[ωB97M-V/SMD//B3LYP-D4 with 12 explicit outer waters] the aqueous equilibrium [Bi(H2O)8]³⁺ + SO4²⁻ ⇌ [Bi(SO4)(H2O)6]⁺ + 2 H2O, ligand, in any protonation state: sulfate (remark: this method missed its lab check; the method's mean absolute error on like measurements is 1.8 log units): binding constant expressed as log10 K at 25 °C = 5.5, ΔG°_rxn(25 °C) = -31.4 kJ/mol
[PBE0-D3(BJ)//ωB97X-D3(BJ)] gas-phase dissociative ionization e⁻ + AlCl2(StBu) → AlCl(StBu) + Cl⁺ + 2 e⁻ (remark: not checked against measurements): thermochemical threshold Eth(0 K) = 17.82 eV
[r2SCAN on HSE06 geometries] hexagonal germanium(IV) oxide, germanium vacancy (V_Ge), charge -3, spin 1/2, about C1 symmetry, nucleus: O with 2 Ge at 1.74 to 1.75 Å, 2.95 Å from the atom with the most spin (remark: this charge is never the stable one): CQ(¹⁷O) = -7.20 MHz, Voronoi spin population of the atom = 0.015 electrons
[LAK on r2SCAN geometries] amorphous oxide with a metal composition of In:Ga:Zn = 1:1:4, O atom (bonded to 3 In and 1 Zn; to 3 In and 2 Zn without the defect; 3.08 Å from the defect) at an O vacancy holding two H (charge 0; as two H on metals; the missing O was bonded to 1 In and 3 Zn; nearest metals Zn at 1.9 Å, Zn at 2.1 Å, Zn at 2.3 Å, In at 2.6 Å and Zn at 3.1 Å) (remark: such values missed their lab check; a learned potential made the glass): C_Q (e²qQ/h) of ¹⁷O = -0.84 MHz
[r2SCAN meta-GGA] TaBe12 in I4/mmm, r2SCAN structure: average Fermi velocity = 7.43 ×10⁵ m/s
[r2SCAN+rVV10//rev-vdW-DF2] Ti(NH2)F* + H* → Ti(NH2)* + HF* on TiN(100) (N/Ti termination) (remark: the same calculation in rev-vdW-DF2 missed its lab check; freeing the products takes more than this barrier; a much lower path may exist; a reactant or product has no intact minimum): Ea relative to separately adsorbed reactants = 2.77 eV
[HSE06 on r2SCAN+rVV10 geometries] Gd–Sc co-doped polar o-phase HfO2 (Pca2_1) with Gd on 3.12% and Sc on 3.12% of cation sites, compensated by vacancies on 1.56% of O sites, stress-free, one Hf30GdScO63 SQS, most favourable unconstrained ferroelectric reversal path identified in a cell of 32 f.u. (remark: 4f levels left out): calculated Eg (at the transition state) = 5.0 eV
[r2SCAN+rVV10 on rescaled rev-vdW-DF2 geometries] subsurface interstitial H under the Si-terminated tetragonal WSi2(112) surface, the most weakly bound atom of an adsorbed layer of 9.7 H atoms/nm² (8 per cell), with the others left on the surface, most stable site 2.15 to 4.3 Å deep (remark: the same calculation in rev-vdW-DF2 missed its lab check on pure metals): energy with respect to surface-adsorbed H = 1.54 eV
[transition-state theory on r2SCAN on r2SCAN+rVV10 geometries] bridged organosilica glass (SiCOH) with 25% CH2 and 75% O bridges (simulated as Si32C16O48H32), one NH3 molecule (remark: not checked against measurements; the glass is a bond-switching model; uncertain by an order of magnitude or more; a real film may be far more permeable; in some cells a lower path may be missing, or the top is approximate, as no saddle converged, or what the saddle joins is unconfirmed): decadic logarithm of the gas permeability coefficient in mol/(m s Pa), low-concentration limit, 200 °C, median of 5 model cells = -21.2, decadic logarithm of the gas permeability coefficient in mol/(m s Pa), low-concentration limit, 400 °C, median of 5 model cells = -19.2
[r2SCAN ΔSCF on HSE06 geometries] SiO2-capped Si0.75Ge0.25(001) pseudomorphically strained to silicon, Ge atom (bonded to 3 Si at 2.37 to 2.42 Å and 1 Ge at 2.38 Å; 3.9 Å from the defect's centre; 4.9 Å into the Si0.75Ge0.25 from the interface) at a Si vacancy (charge -2; 4.8 Å into the Si0.75Ge0.25 from the interface) in a stack (remark: atoms' shifts narrowly missed their lab check; one small model of the interface; the alloy is an ordered stand-in): defect-induced shift in the Ge 2p binding energy of the same atom = -0.95 eV
[r2SCAN+rVV10] a shorted capacitor of wurtzite Al0.67Sc0.33N (0001) between Al-ended RuAl(001) electrodes, 8 cation planes thick, ordered alloy with zigzag chains of the rarer cation, CsCl-type RuAl strained to fit the film, abrupt single-domain model (remark: not checked against measurements; the electrode is strained by up to 5.5%): Pz(mid-film structure) − Pz(layered hexagonal) at zero field = 106.6 μC/cm², D at the film center = 106.7 μC/cm², out-of-plane strain at the film center relative to bulk with the same in-plane lattice parameters = 0.1 %
[harmonic transition-state theory on RPBE//rev-vdW-DF2] SiBr3I* → SiBr2I* + Br* on C49 TiSi2(021) (Si-terminated, a < c < b setting): log10 of the reaction probability per gas-surface collision at 300 °C = -10.2
[optB88-vdW//r2SCAN+rVV10] amorphous WO3 with 4.1 OH per nm² (a model of tungsten's native oxide), reaction Ru(tmm)(CO)3 → Ru(tmm)(CO)2* + CO (Ru(tmm)(CO)3 = tricarbonyl(trimethylenemethane)ruthenium) at a full inhibitor layer of acetic acid (bound by AcOH + OH* → C2H3O2* + H2O; 3.4 per nm²), less one molecule per cell,, 1.46 nm² cell (remark: not checked against measurements; from a constrained structure, not a true saddle; one patch of a glass that a learned potential made): energy of the transition state with respect to the separated reactants = 0.83 eV, activation barrier relative to the adsorbed state = 1.78 eV, ΔETS, inhibited minus uninhibited surface, each at its best site = 0.09 eV
[r2SCAN+rVV10] 2,4-dimethyl-1,3-pentadiene adsorbed on bare Cu(111), associative (non-dissociative) adsorption at 1.14 nm⁻²: surface preparation energy (distortion to the adsorption geometry) = 0.12 eV, adsorbate deformation energy = 0.22 eV, interaction energy between the deformed adsorbate and the deformed surface = -1.44 eV, nonlocal dispersion component of E_ads = -0.67 eV
[B2GP-PLYP-D3(BJ)//ωB97X-D3(BJ)] gas-phase dissociative electron attachment e⁻ + Mo(NMe2) → Mo⁻ + NMe2 (remark: not checked against measurements): thermochemical threshold Eth(0 K) = 1.76 eV
[harmonic transition-state theory on rev-vdW-DF2] RhH(CO)2* + H* → Rh(CO)2* + H2* on RhAl(110) (Al/Rh termination) (remark: this method missed its lab check on barriers): log10(kf/s⁻¹) at 200 °C, per site at unit coverages = -7.5, log10(kf/s⁻¹) at 300 °C, per site at unit coverages = -3.5, log10(kf/s⁻¹) at 400 °C, per site at unit coverages = -0.7, log10 of the reverse rate constant in s⁻¹ at 300 °C, per site at unit coverages = -3.0
[optB88-vdW//rev-vdW-DF2] SiH4 on Ru(10-11) (remark: the same calculation in rev-vdW-DF2 missed its lab check; some starts fell apart, so it may be short-lived): adsorption energy, with more negative values meaning stronger binding = -2.09 eV
[transition-state theory on r2SCAN+rVV10] bare W(110) slab, reaction HfCl4 → HfCl3* + Cl* at a full inhibitor layer of (dimethylamino)dimethyl(octyl)silane (bound by SiMe2(nOct)(NMe2) → SiC11H26N* + CH3*; 1.3 per nm²), less one molecule per cell,, surface cell area 1.48 nm², p = 10 Pa (remark: not checked against measurements; with estimated vibrations): log10 of the forward prefactor in s⁻¹ at 250 °C, with the adsorbed state as the initial state = 13.1, decadic logarithm of the rate coefficient in s⁻¹ for reaction out of the adsorbed state at 250 °C = 12.1
[ωB97M-V//r2SCAN+rVV10] AlMe2Cl adsorbed on α-cristobalite SiO2(101) with 4.9 Cl per nm², coverage 0.61 per nm², reacted: split into AlCH3Cl2 (with Cl from the surface, on Cl) and CH3 (on Si), 1 Al-C bond opened (remark: not checked against measurements; counts from the monomer, though the vapour can be largely dimers; other products may be lower): E_ads for reactive adsorption from the gas phase (negative if exothermic) = -1.38 eV
[r2SCAN meta-GGA] amorphous oxide with a metal composition of In:Ga:Zn = 5:1:6, O atom (bonded to 1 In and 3 Zn; 2.62 Å from the defect) at interstitial H (charge -1; as a hydroxyl; nearest metals Zn at 2.4 Å, Zn at 2.5 Å, In at 2.6 Å, In at 2.6 Å and In at 3.1 Å) (remark: not checked against measurements; a learned potential made the glass; it may ionize in a larger cell; metals trap two of the electrons, and in HSE06 such forms are almost never as stable as charge +1; includes a lasting rearrangement of the glass; without the cell's charged background, about 0.2 eV higher per unit of positive charge; with the core hole its sign may differ): initial-state contribution to the O 1s binding energy shift from the average over O atoms in the defect-free film = -0.26 eV, O 1s BE shift (initial state only, same atom, defective minus pristine) = -0.07 eV
[scalar-relativistic r2SCAN] isolated system of one neutral helium atom and one neutral thallium atom, most stable electronic state found within the spin-unrestricted approach: net unpaired electron count at an internuclear distance of 0.8 Å = 1, net unpaired electron count at an internuclear distance of 0.9 Å = 1, net unpaired electron count at an internuclear distance of 1 Å = 1, net unpaired electron count at an internuclear distance of 1.1 Å = 1, net unpaired electron count at an internuclear distance of 1.2 Å = 1, net unpaired electron count at an internuclear distance of 1.3 Å = 1
[optB88-vdW//PBE0-D3(BJ)] the gas-phase reaction EtCpH → cyclo[C(CHCH3)CHCHCHCH] + H2, EtCpH: 1-ethylcyclopentadiene (remark: not checked against measurements): reaction enthalpy at 298 K = 82.8 kJ/mol
[HSE06 ΔSCF on r2SCAN geometries] amorphous form of In2O3, O atom (neighbours In at 2.06 Å (which has 6 O), In at 2.11 Å (6 O), In at 2.17 Å (5 O)), pristine structure from quench run 3 (remark: not checked against measurements; a learned potential made the glass): core-electron binding energy shift ΔCEBE of O 1s from the O mean in the defect-free film = -0.49 eV
[harmonic transition-state theory on rev-vdW-DF2] surface reaction CH2CH2I_ads → CH2CHI_ads + H_ads on single-crystal Ir(111) (remark: this method missed its lab check on barriers): log10 kf(200 °C) in s⁻¹ = 2.1, log10 kf(300 °C) in s⁻¹ = 4.1, log10 kf(400 °C) in s⁻¹ = 5.5, log10 of the reverse rate constant in s⁻¹ at 300 °C, per site at unit coverages = 3.6
[r2SCAN meta-GGA] amorphous oxide with a metal composition of In:Ga:Zn = 2:1:2, In atom (bonded to 5 O; to 6 O without the defect; 2.58 Å from the defect) at an O vacancy holding one H (charge +1; as H on metal; the missing O was bonded to 3 In; nearest metals In at 2.1 Å, In at 2.1 Å, In at 2.6 Å, In at 3.3 Å and Zn at 3.5 Å) (remark: such values missed their lab check, which had only other elements; a learned potential made the glass): indium-115 quadrupolar coupling C_Q = -309 MHz, ηQ = 0.67
[HSE06 hybrid DFT] 4H-SiC in P63mc, interstitial C next to interstitial O, in its lowest form at each charge (remark: not checked against measurements): lowest eigenvalue of the elastic dipole tensor in charge state +2, with the Fermi level at the VBM (positive for lattice expansion) = 13.2 eV, middle of the three eigenvalues of the elastic dipole P, charge state q = +2, Fermi level pinned at the VBM, P > 0 for expansion = 15.6 eV, largest principal elastic dipole component, q = +2, Fermi level referenced to and set at the VBM (positive sign for lattice dilation) = 48.5 eV
[HSE06 ΔSCF on r2SCAN geometries] m-hafnium(IV) oxide, carbon-on-oxygen substitution (C_O), charge -2, on the O site with 4 Hf at 2.14 to 2.25 Å, atom: C with 4 Hf at 2.10 to 2.15 Å and 2 O at 2.63 to 2.68 Å, part of the defect (remark: such values missed their lab check): C 1s core-level shift with respect to the carbon interstitial in the +4 charge state = -12.58 eV
[PBE0-D3(BJ)//ωB97X-D3(BJ)] ion-pair production in the gas phase (e + Ta(NH2)4 → Ta(NH2)3⁺ + NH2⁻ + e) (remark: not checked against measurements): thermochemical threshold Eth(0 K) = 8.89 eV
[LAK on r2SCAN geometries] SiGe (F-43m) with Bi on 0.926% of the Si sites (2.2×10²⁰ cm⁻³), ordered alloy, periodic array of neutral dopants, at the undoped r2SCAN lattice, no spin-orbit coupling (remark: the same calculation in HSE06 missed its lab check): calculated doped-minus-undoped band gap difference using the host-like band edges = -0.023 eV
[CCSD(T)//ωB97X-D3(BJ)] the gas-phase dissociative electron attachment e⁻ + SiF3(NEtMe) → SiF2(NEtMe)⁻ + F (remark: not checked against measurements): thermochemical threshold Eth(0 K) = 5.26 eV
[RPBE//rev-vdW-DF2] Mo(CH3C(CH2)(CH3)N)((CH3)3CN)(N(CH3)2)2 adsorbed on Mo(321) (remark: the same calculation in rev-vdW-DF2 missed its lab check; some starts fell apart, so it may be short-lived): reaction energy to form it from solid molybdenum and gaseous CH4, NH3 and H2 = 12.22 eV
[rev-vdW-DF2//r2SCAN+rVV10] GaF3(01-12) (6-fold coordinated site), reaction Ga* + F* + Al(CH3)3(g) → Ga(CH3)* + AlF(CH3)2(g) at a top Ga atom (originally bonded to 6 F), in-plane supercell area: 2.01 nm2 (remark: not checked against measurements; a state may be metastable): energy of reaction for ligand uptake = -1.43 eV